Simulation summary

Task: estimate the DD-PBE0 on HSE06 geometries result for a Zn-vacancy complex in diamond cubic silicon (charge -2, spin 1, about C3v symmetry, nucleus: Si with 4 Si at 2.36 to 2.37 Å, 3.98 Å from the atom with the most spin, mean of 6 alike) (remark: rough, as it's sensitive to the k-mesh; the isotropic part lacks core polarization).
Answer: ²⁹Si Fermi contact term -10.6 MHz and anisotropic part b of the silicon-29 hyperfine interaction (where A∥ = a + 2b) -1.82 MHz

Q: What does DD-PBE0 on HSE06 geometries give for a Ti interstitial in beta-silicon nitride (charge +1, spin 3/2, about S6 symmetry, nucleus: Si with 4 N at 1.71 to 1.76 Å, 2.82 Å from the atom with the most spin, mean of 6 alike) (remark: the isotropic part lacks core polarization)?
A: The ²⁹Si Fermi contact term is -0.15 MHz and the anisotropic part b of the silicon-29 hyperfine interaction (where A∥ = a + 2b) is -0.83 MHz.